Simulation summary

MgScTiCSn (space group Pmmm) | SOGGA | near-Fermi-level density of states (DOS, window half-width ≈ 0.2 eV): 0.576 states/eV per atom
TiVGe (space group I4/mmm) | OFR2 | atomic volume: 15 Å^3/atom